{"formula": "Mn2RhGa", "sg": "F-43m, no. 216", "case": "germanium on the gallium site (Ge_Ga), 1 in 8", "xc": "DFT-PBEsol", "remark": "not the ground state; doubtful", "D(E) averaged from about 0.4 eV below to about 0.4 eV above EF [states/eV per atom]": 0.658, "degree of spin polarisation around EF [%]": 45.96, "total magnetic moment per cell [Bohr magnetons]": 16.74, "maximum local spin moment [Bohr magnetons]": 3.074}